Computed values

tetragonal Ba$_{4}$SbTe$_{2}$Cl (I4/mmm, tetragonal) / DFT-r2SCAN / C33: 55.04 GPa / C44: 11.14 GPa / Voigt-Reuss-Hill Poisson ratio ν$_{VRH}$: 0.251 / v$_{L}$ (polycrystal): 3.261 km s⁻¹ / polycrystalline shear wave velocity: 1.881 km s⁻¹ / Debye temperature from elastic wave velocities: 178.2 K
tetragonal Mn$_{4}$HgO$_{5}$ (I4/m, tetragonal), AFM, alternating (001) planes / DFT-r2SCAN / magnetic moment per atom: 0.00 μ_B/atom
tetragonal Nb$_{4}$Ru$_{2}$NiAl$_{9}$ (P4mm, tetragonal) / revTPSS / electronic density of states near the Fermi level (within about 0.4 eV): 0.677 states/eV per atom
trigonal MgAl$_{2}$SnO$_{6}$ (P$\bar{3}$m1, trigonal) / B3PW91 / calculated E$_{g}$^dir: 1.795 eV / median ħω of optical transitions: 12.45 eV
Co2Ni2GeSi (P4mm), on the lattice of Pt2Ni2GeSi / MACE-MPA-0 (machine-learned potential) / Voigt–Reuss–Hill shear modulus: 38.77 GPa / E$_{Hill}$: 100.8 GPa / C11: 105.5 GPa / C12: 71.97 GPa / C13: 59.14 GPa / C33: 175.3 GPa
cubic CdAgF3 (Pm-3m, #221) / DFT-PBEsol / calculated band gap E$_{g}$: 0.61 eV
cubic YTiF$_{6}$ (Fm$\bar{3}$m, cubic) / PBEsol+SOC / electronic density of states near the Fermi level (within about 0.2 eV): 0.891 states/eV per atom / highest spin moment of any atom: 0.879 μB / maximum absolute site-resolved orbital moment m$_{orb}$: 0.072 μB
tetragonal BiAsO$_{4}$ (bismuth arsenate) (I4$_{1}$/amd, tetragonal) / EV93 (remark: doubtful) / hole eff. mass (directional harmonic avg.): 0.841 m0